Simulation summary

- transition state of the gas-phase oxidative addition Rh(Me-amd)(CO)2 + H2 → RhH2(Me-amd)(CO)2, singlet path; Me-amd: N,N'-dimethylacetamidinate: ωB97X-D3(BJ) absolute value of the imaginary frequency 389 cm^-1, net charge of the first reactant fragment from Hirshfeld population analysis 0.04 e
- activated complex in the gas-phase addition reaction between MoO2F2 and CH3OH that gives MoO(CH3O)(OH)F2, singlet path: ωB97X-D3(BJ) absolute value of the imaginary frequency 1455 cm^-1, net charge of the first reactant fragment from Hirshfeld population analysis -0.03 e
- gas-phase transition structure for the formation of Si(NH2)3(NHSiCl2(CH2CH2CH3)) and HCl from SiCl3(CH2CH2CH3) and Si(NH2)4, singlet path, step 1 of 2; second reactant: a molecular model of an amino group; surface modeled: silicon nitride: ωB97X-D3(BJ) absolute value of the imaginary frequency 116 cm^-1, net charge of the first reactant fragment from Hirshfeld population analysis -0.31 e
- transition state of the gas-phase ligand exchange Mo(CH2CHCH2)Cp(CO)2 + BH3 → MoHCp(CO)2 + BH2CH2CHCH2, singlet path, step 1 of 2: ωB97X-D3(BJ) absolute value of the imaginary frequency 219 cm^-1, r(Mo–B) for the extra bond linking the two reactants 2.87 angstrom, bond order (Mayer) of the additional Mo···B bonding interaction between the reactants 0.20, net charge of the first reactant fragment from Hirshfeld population analysis 0.43 e
- transition state of the gas-phase reaction Hf(CH3)2Cp2 + Si(OH)2(OSiH3)2 → Hf(OSi(OH)(OSiH3)2)(CH3)2Cp + CpH, singlet path; second reactant: a molecular model of a geminal silanol; surface modeled: silica: ωB97X-D3(BJ) absolute value of the imaginary frequency 1240 cm^-1, net charge of the first reactant fragment from Hirshfeld population analysis 0.08 e
- transition state of the gas-phase protolysis Pt(MeCp)(CH3)3 + CH3OH → Pt(CH3O)(CH3)3 + MeCpH, singlet path; MeCpH: 1-methylcyclopentadiene: ωB97X-D3(BJ) absolute value of the imaginary frequency 546 cm^-1, net charge of the first reactant fragment from Hirshfeld population analysis 0.18 e
- transition state for gas-phase ligand exchange between SiBr4 and SiH2Cl2 to give SiBr3Cl and SiH2BrCl, singlet path: ωB97X-D3(BJ) absolute value of the imaginary frequency 122 cm^-1, net charge of the first reactant fragment from Hirshfeld population analysis 0.15 e
- transition state of the gas-phase reaction Hf(CH3CH(CH3)O)4 + SiH3OH → Hf(CH3CH(CH3)O)3(OSiH3) + CH3CH(CH3)OH, singlet path; second reactant: a molecular model of a lone silanol, in its smallest model; surface modeled: silica: ωB97X-D3(BJ) absolute value of the imaginary frequency 787 cm^-1, net charge of the first reactant fragment from Hirshfeld population analysis 0.08 e
- the transition state of the gas-phase ligand exchange WCl5 + SiH2I2 → WCl4I + SiH2ClI, doublet path: ωB97X-D3(BJ) absolute value of the imaginary frequency 105 cm^-1, net charge of the first reactant fragment from Hirshfeld population analysis -0.02 e, sum of atomic spin populations over the first reactant 0.96